Computed values

## holmium iron germanide (HoFe2Ge2) [I4/mmm]
r²SCAN results
elongation of the equilibrium morphology: 1
equilibrium crystal shape (ECS) flatness: 1.27
average surface energy of the equilibrium crystal shape: 1.34 J m⁻²
formation energy at a particle size of 5 nm: -0.293 eV per atom
equilibrium morphology sphericity: 0.91
A({001})/A_total from the Wulff construction: 0.2 %

## zirconium telluride (Zr5Te4) [I4/m]
r2SCAN+rVV10 results
elongation of the equilibrium morphology: 1.82
equilibrium crystal shape (ECS) flatness: 1
surface area fraction of the dominant form on the equilibrium crystal shape: 62 %
average surface energy of the equilibrium crystal shape: 0.86 J m⁻²
formation energy at a particle size of 5 nm: -0.791 eV per atom
equilibrium morphology sphericity: 0.86

## lanthanum bismuth telluride (La5BiTe4) [I4/mmm]
r2SCAN+rVV10 results
elongation of the equilibrium morphology: 1
equilibrium crystal shape (ECS) flatness: 1.04
average surface energy of the equilibrium crystal shape: 0.59 J m⁻²
formation energy at a particle size of 5 nm: -1.553 eV per atom
equilibrium morphology sphericity: 0.81
A({001})/A_total from the Wulff construction: 34.1 %

## intermetallic LaNdAl6 [P-6m2]
r²SCAN results
elongation of the equilibrium morphology: 1.2
equilibrium crystal shape (ECS) flatness: 1
surface area fraction of the dominant form on the equilibrium crystal shape: 46 %
average surface energy of the equilibrium crystal shape: 1.17 J m⁻²
formation energy at a particle size of 5 nm: -0.280 eV per atom
equilibrium morphology sphericity: 0.95

## Ti2GeC MAX phase [P63/mmc]
r²SCAN results
elongation of the equilibrium morphology: 1.36
equilibrium crystal shape (ECS) flatness: 1
surface area fraction of the dominant form on the equilibrium crystal shape: 48 %
average surface energy of the equilibrium crystal shape: 2.09 J m⁻²
formation energy at a particle size of 5 nm: -0.666 eV per atom
equilibrium morphology sphericity: 0.93

## ordered Ge0.5Si0.5O2 [I-4]
r²SCAN results
remark: with most of the surface rearranged
elongation of the equilibrium morphology: 1.34
equilibrium crystal shape (ECS) flatness: 1
average surface energy of the equilibrium crystal shape: 1.347 J m⁻²
formation energy at a particle size of 5 nm: -2.201 eV per atom

## NbS3-HP [P21/m]
r2SCAN+D4 results
elongation of the equilibrium morphology: 2.14
equilibrium crystal shape (ECS) flatness: 2.82
surface area fraction of the dominant form on the equilibrium crystal shape: 55 %
average surface energy of the equilibrium crystal shape: 0.32 J m⁻²
formation energy at a particle size of 5 nm: -0.906 eV per atom
equilibrium morphology sphericity: 0.66

## dicalcium ruthenate [Pbca]
r²SCAN results
elongation of the equilibrium morphology: 1.015
equilibrium crystal shape (ECS) flatness: 1.25
surface area fraction of the dominant form on the equilibrium crystal shape: 40 %
average surface energy of the equilibrium crystal shape: 1.06 J m⁻²
formation energy at a particle size of 5 nm: -2.265 eV per atom

## titanium nickel phosphide (TiNi4P2) [P42/mnm]
r²SCAN results
elongation of the equilibrium morphology: 1
equilibrium crystal shape (ECS) flatness: 1.06
average surface energy of the equilibrium crystal shape: 1.87 J m⁻²
formation energy at a particle size of 5 nm: -0.554 eV per atom
equilibrium morphology sphericity: 0.95
A({001})/A_total from the Wulff construction: 1.7 %

## calcium bismuth scandium oxide (Ca2BiScO6) [P21/c]
r²SCAN results
elongation of the equilibrium morphology: 1.05
equilibrium crystal shape (ECS) flatness: 1.09
surface area fraction of the dominant form on the equilibrium crystal shape: 18 %
average surface energy of the equilibrium crystal shape: 1.27 J m⁻²
formation energy at a particle size of 5 nm: -2.553 eV per atom
equilibrium morphology sphericity: 0.94

## intermetallic Ti2WGa [P4/mmm]
r2SCAN+rVV10 results
elongation of the equilibrium morphology: 1
equilibrium crystal shape (ECS) flatness: 1.158
surface area fraction of the dominant form on the equilibrium crystal shape: 23 %
average surface energy of the equilibrium crystal shape: 2.65 J m⁻²
formation energy at a particle size of 5 nm: -0.024 eV per atom
equilibrium morphology sphericity: 0.95

## barium palladium phosphide (BaPd2P4) [I4/mmm]
r²SCAN results
elongation of the equilibrium morphology: 1.28
equilibrium crystal shape (ECS) flatness: 1
average surface energy of the equilibrium crystal shape: 0.57 J m⁻²
formation energy at a particle size of 5 nm: -0.670 eV per atom
equilibrium morphology sphericity: 0.94